PBEsol on HSE06 geometries run on wurtzite GaN, antisite N on the Ga sublattice (N_Ga), charge -1, spin 1/2, about Cs symmetry, nucleus: Ga with 4 N at 1.85 to 1.97 Å, 3.65 Å from the atom with the most spin, mean of 2 alike finished: nuclear quadrupole coupling constant (NQCC) of gallium-69 = -26.9 MHz, spin density integrated over the atom's Voronoi cell = 0.001 electrons
PBEsol on HSE06 geometries run on monoclinic GaInO4Zn (P2/m), F–Li complex (F_O–Li_Zn), Ga and Zn ordered in rows, charge +2, spin 1, on the O site with 3 In and 1 Zn at a mean 2.12 Å, about C1 symmetry, nucleus: Ga with 5 O at 1.85 to 2.09 Å, 1.97 Å from the atom with the most spin, mean of 2 alike finished: nuclear quadrupole coupling constant (NQCC) of gallium-69 = 14.8 MHz, spin density integrated over the atom's Voronoi cell = -0.006 electrons
PBEsol on HSE06 geometries run on β-Ga2O3 (C2/m), interstitial N, charge +2, spin 1/2, about C1 symmetry, nucleus: Ga with 4 O at 1.83 to 1.89 Å, 2.86 Å from the atom with the most spin finished: nuclear quadrupole coupling constant (NQCC) of gallium-69 = 14.4 MHz, spin density integrated over the atom's Voronoi cell = 0.004 electrons